We ran binary-encounter-Bethe (BEB) theory on Hartree-Fock orbitals with an ωB97M-V threshold on gaseous RhH(CO)2 (name: dicarbonylhydridorhodium) (remark: not checked against measurements; Hartree-Fock's electronic state may differ from DFT's) and found that its total electron impact ionisation cross-section at 10 eV is 0.268 Å², its total electron impact ionisation cross-section at 12 eV is 0.762 Å², its total electron impact ionisation cross-section at 15 eV is 1.86 Å², its total electron impact ionisation cross-section at 20 eV is 3.76 Å², its total electron impact ionisation cross-section at 30 eV is 7.13 Å² and its total electron impact ionisation cross-section at 50 eV is 10.2 Å².
When tetrakis(dimethylamido)molybdenum adsorbed on bare Mo(110) surface (1.12 nm² cell) is calculated with r2SCAN+rVV10 (remark: the adsorbed molecule has a nearly broken bond), the interatomic distance of the closest molecule–surface molybdenum–molybdenum pair is 2.58 Å, the shortest distance from the molecule's N to the surface's Mo is 2.17 Å, the maximum relative elongation of the molecule's Mo–N bonds on adsorption is 21 % and the q_Bader of the adsorbed molecule is -1.09 e.
We ran ωB97M-V//ωB97X-D3(BJ) on the gas-phase dissociation AlH(NH3)⁺ → AlH⁺ + NH3 (remark: not checked against measurements) and found that its E_diss at 0 K is 2.09 eV.
When the reaction Cl* + H* → HCl(g) (recombinative desorption) at the two atoms of one dimer (Si-Cl and Si-H) on otherwise H-covered Si(001)-2×1, with one Sb atom just under the site (2.36 nm² cell) is calculated with r2SCAN+rVV10, the zero-point energy correction to the activation energy is -0.12 eV and the ZPE correction to the reaction energy, with separated products as the final state is -0.07 eV.
When interstitial oxygen in amorphous indium gallium oxide (In:Ga = 1:1) (at a site where it rests at charge 0 as a peroxide ion, with O bonded to Ga at 1.92 Å, In at 2.27 Å, and O bonded to Ga at 1.91 Å, Ga at 2.05 Å, Fermi level at the conduction band minimum, against ½O2) is calculated with DD-PBE0 (remark: a learned potential made the glass; not checked against measurements, and a related check on crystals missed; one site in one model), the formation energy at charge 0 is 0.85 eV and the formation energy at charge -2 is -1.25 eV.
When W substituting for Ta (W_Ta) in trigonal ditantalum nitride (Ta2N) (space group P-31m, no. 162) is calculated with RPBE on r2SCAN geometries (remark: not checked against measurements), the solution energy of W relative to bulk W and bulk Ta is 1.29 eV.
When the reaction C2H5* → C2H4* + H* on Ru(0001) is calculated with r2SCAN+rVV10//rev-vdW-DF2 (remark: the same calculation in rev-vdW-DF2 missed its lab check), the activation energy from the adsorbed reactant is 0.18 eV.
We ran r2SCAN+rVV10//rev-vdW-DF2 on the elementary step SiCl3OC(CH3)(CHC(CH3)(O))* → acac* + SiCl3* over the Co/Si-terminated CoSi(100) slab (acac: acetylacetonate) (remark: the same calculation in rev-vdW-DF2 missed its lab check; only an estimate, as no saddle converged; the slab's lower magnetic state isn't used) and found that its Ea,app (from the gas-phase reactant) is -1.57 eV.
When the gas-phase dissociative ionization e⁻ + Mo(NtBu)H → Mo(NtBu)⁺ + H + 2 e⁻ is calculated with CCSD(T)//ωB97X-D3(BJ) (remark: not checked against measurements; some of this molecule's thresholds have a large triples correction), the thermochemical threshold at 0 K is 8.94 eV.
We ran PBEsol on rescaled r2SCAN geometries on a free-standing (111) nanofilm (thickness 0.71 nm) of cubic scandium trialuminide (Al3Sc) (space group Pm-3m, no. 221) (3 atomic layers, with 3.5 H atoms/nm² adsorbed in an ordered layer on the top face) and found that its DOS at EF per conductor atom is 0.405 states/(eV atom).
When a Si–vacancy defect pair (Si_N–V_N) in beta-silicon nitride (space group P6_3/m, no. 176) (charge -3, spin 1/2, on the N site with 3 Si at a mean 1.74 Å and the N site with 3 Si at a mean 1.74 Å, about C1 symmetry, nucleus: N with 3 Si at 1.71 to 1.86 Å, 1.86 Å from the atom with the most spin) is calculated with HSE06, the l = 1 component of the spin population in the atom's PAW sphere is 0.032 electrons.
We ran PBEsol on rescaled r2SCAN geometries on an isolated [110] nanowire with a diameter of 0.95 nm, made of tetragonal tungsten disilicide (WSi2) (space group I4/mmm, no. 139) (24 atoms per repeat, as W8Si16) (remark: partly reconstructed from the ideal cut) and found that its density of states at the Fermi level is 0.335 states/(eV atom).
When a Zn atom (bonded to 4 O; 2.95 Å from the defect) at an O vacancy (charge 0; the missing O was bonded to 1 Ga and 2 Zn; nearest metals Ga at 1.6 Å, Zn at 1.7 Å, Zn at 1.7 Å, Zn at 3.0 Å and Zn at 3.2 Å) in amorphous multicomponent oxide with In, Ga and Zn cations in a mole ratio of 5:1:3 is calculated with HSE06 on r2SCAN geometries (remark: such values missed their lab check; a learned potential made the glass), the ⁶⁷Zn quadrupole coupling C_Q (eQV_zz/h) is 24.3 MHz.
We ran LAK on Cl-substituted O site in an a-Al2O3 stack with W(110) electrodes on both sides and 6.2 more O per square nanometre (1.8 Å from the electrode's outer plane at interface 1, at a site bonded to 1 Al + 3 W, 8.8×10¹³ per cm²) (remark: one site in one model; the defect moves or rebonds away from this site; unstable Bader basins) and found that its number of electrons transferred from the defect to the electrode (Bader) is 0.69 and its Q_Bader(Cl) is -0.76 e.
When polar orthorhombic (Pca21) ZrO2 with Ti on 6.25% of the cation sites (stress-free, one quasi-random Zr30Ti2O64 cell, single domain, axis 1 the long one and 3 along the polarization as counted from fluorite) is calculated with r2SCAN+rVV10 (remark: not checked against measurements), the elastic modulus C11 is 318 GPa, the elastic modulus C22 is 369 GPa, the elastic modulus C33 is 362 GPa, the elastic modulus C23 is 110 GPa, the elastic modulus C13 is 79 GPa and the elastic modulus C12 is 112 GPa.
When wurtzite GaN with O on 12.5% of the anion sites and compensating vacancies on 4.17% of the cation sites (stress-free, Ga46N42O6 cell) is calculated with HSE06 (remark: not checked against measurements), the electromechanical coupling factor kt² is 1.8 %.